[r2SCAN ΔSCF] amorphous mixed oxide of indium, gallium and zinc in the atomic proportions 1:3:2, In atom (neighbours O at 2.12, 2.15, 2.16, 2.24, 2.29 and 2.32 Å; nearest metal Ga at 3.02 Å; 2.46 Å from the defect) at interstitial H (charge +1; as a hydroxyl; nearest metals Zn at 2.4 Å, In at 2.5 Å, In at 2.8 Å, Ga at 2.9 Å and Zn at 2.9 Å) (remark: not checked against measurements; a learned potential made the glass; without the cell's charged background, about 0.2 eV higher per unit of positive charge): XPS chemical shift ΔEb of the In 3d level relative to its mean in the defect-free film = 0.25 eV
[HSE06 ΔSCF on r2SCAN geometries] low-density amorphous InGaZnO4 (4.75 g/cm³), In atom (neighbours O at 2.13, 2.14, 2.17 and 2.33 Å; H at 1.74 Å; nearest metal Zn at 2.87 Å; 1.74 Å from the defect) at interstitial H (charge -1; as H on metal; nearest metals In at 1.7 Å, In at 3.0 Å, Ga at 3.2 Å, In at 3.3 Å and Zn at 3.6 Å) (remark: not checked against measurements; a learned potential made the glass; usually not the lowest form at this charge; without the cell's charged background, about 0.2 eV higher per unit of positive charge): XPS chemical shift ΔEb of the In 3d level relative to its mean in the defect-free film = -0.42 eV